formula	symmetry	case	method	result
CuMn5Te8	F-43m, cubic	-	r2SCAN+rVV10	V/N 26.7 A^3/atom
GaIr2O6	P4_2/mnm, tetragonal	-	r2SCAN	K0 260 GPa
Fe3Co4	I4/mmm, tetragonal	-	r2SCAN	maximum on-site magnetic moment 3.06 Bohr magnetons; spontaneous magnetization 2.35 T; magnitude of the spin polarization at the Fermi level 26 %; energy of the lowest non-ferromagnetic order relative to the ferromagnetic state 93 meV per magnetic atom
K4P2O6·4H2O	P2_1/c, monoclinic	-	r2SCAN+rVV10	K0 30 GPa
VRuBe4	F-43m, cubic	-	r2SCAN	shear elastic modulus 175 GPa; Young's modulus 406 GPa
(221) RbCu2I3 surface	Cmcm, orthorhombic	-	r2SCAN+rVV10	specific surface energy 0.19 J m-2
Ga2Zr5N3	R-3m, rhombohedral	-	r2SCAN	V/N 15.3 A^3/atom
AuAsO4	C2/c, monoclinic	-	AFQMC on cohesion (against r2SCAN)	AFQMC correction to the cohesive energy -0.05 eV per atom
K5SnAs3	P21/c	-	G0W0 with spin-orbit coupling	calculated VBM–CBM gap 1.59 eV
SiAs4Se8	P-4, tetragonal	-	r2SCAN+rVV10	K0 17 GPa
Mo2Mn3Si	P63/mmc	(10-12) surface	r2SCAN	specific surface energy 2.53 J m-2
(101) LuNiC2 surface	Amm2, orthorhombic	ISPIN = 1	r2SCAN	specific surface energy 1.87 J m-2
BaSi6ON8	Imm2	-	derived from diffusion Monte Carlo on cohesion (with LDA's fixed nodes) and from the RPA on formation and cohesion (on r2SCAN's orbitals)	RPA underestimation of the cohesive energy 0.27 eV per atom
Ba2Ta5O9	P4/mmm, tetragonal	-	isotropic Eliashberg theory in PBEsol	superconducting transition temperature from isotropic Eliashberg theory 0.0 K
MgZrN2	R-3m	-	r2SCAN	crystal density 5.20 g/cm3; atomization energy per atom 5.84 eV per atom
Ni2O(SO4)	I41/amd	-	r2SCAN+U	formation energy from the elements -1.38 eV per atom